First-principles data

- CoNiSi2 (Pmm2, #25): TPSS total magnetic moment per atom 0.1 Bohr magnetons per atom
- corundum vanadium(III) oxide (R-3c, #167): PBEsol total magnetic moment per atom 0.4 Bohr magnetons per atom
- Fe3N4 (Fd-3m, #227), on the lattice of Fe3O4: r²SCAN+rVV10 total magnetic moment per atom 0.0 Bohr magnetons per atom
- dimanganese arsenide (P4/nmm, #129): LDA total magnetic moment per atom 1.7 Bohr magnetons per atom
- Sc9W4Co (P63/mmc, #194): PBE total magnetic moment per atom 0.0 Bohr magnetons per atom
- CdMn3S4 (P-3m1, #164), at 1.5 GPa: PBE total magnetic moment per atom 0.6 Bohr magnetons per atom
- Rb5Fe3O6 (I-42d, #122): r2SCAN total magnetic moment per atom 0.2 Bohr magnetons per atom
- NiCoN2Cl2 (Amm2, #38), on the lattice of NiZnN2Cl2: r2SCAN total magnetic moment per atom 0.4 Bohr magnetons per atom
- CuCoAl2 (Fm-3m, #225), on the lattice of IrCoAl2: PBEsol total magnetic moment per atom 0.0 Bohr magnetons per atom
- MnFeBr6 (R3, #146), +3.6% biaxial strain in the (0001) plane: r2SCAN total magnetic moment per atom 0.1 Bohr magnetons per atom
- manganese chloride (C2/m, #12), +4.5% shear strain between [010] and [100]: LDA+U total magnetic moment per atom 0.0 Bohr magnetons per atom
- ScMn4O8 (P63mc, #186): PBE+U total magnetic moment per atom 1.2 Bohr magnetons per atom